Computed values

At the PBEsol on HSE06 geometries level, the tantalum-chlorine pair (Ta_Zr–Cl_O) in monoclinic zirconium dioxide (charge 0, spin 1, on the O site with 3 Zr at a mean 2.09 Å, about C1 symmetry, nucleus: Zr with 6 O at 2.03 to 2.26 Å and 1 Cl at 2.61 Å, 3.63 Å from the atom with the most spin) (remark: hardly checked against measurements for such a metal; the isotropic part is numerically unsure by about 3 MHz; the isotropic part lacks core polarization) shows an isotropic hyperfine parameter a for zirconium-91 of -5.89 MHz.

According to HSE06 hybrid DFT, Sr on Hf's site next to a vacancy of O in HfZrO4 (Pc) (polar orthorhombic phase, Hf and Zr in alternate (001) planes, charge +1, spin 1/2, on the O site with 2 Hf and 1 Zr at a mean 2.11 Å, about C1 symmetry, nucleus: Zr with 7 O at 2.06 to 2.29 Å, 2.09 Å from the atom with the most spin) (remark: this charge is never the stable one; the isotropic part is numerically unsure by about 3 MHz; the isotropic part lacks core polarization) has an isotropic hyperfine parameter a for zirconium-91 of 13.0 MHz.

According to r2SCAN on HSE06 geometries, F on O's site next to a vacancy of O in ZrSiO4 (I41/amd) (charge 0, spin 1/2, about Cs symmetry, nucleus: Zr with 7 O at 2.08 to 2.29 Å and 1 F at 2.09 Å, 4.37 Å from the atom with the most spin) (remark: hardly checked against measurements for such a metal; this charge is never the stable one; much of the isotropic part may be the PAW potential's error; the isotropic part is numerically unsure by about 3 MHz; the orbital term is left out, and may be large; the isotropic part lacks core polarization; in a test radical the isotropic part was over 25% off the all-electron value) has an isotropic hyperfine parameter a for zirconium-91 of -8.77 MHz.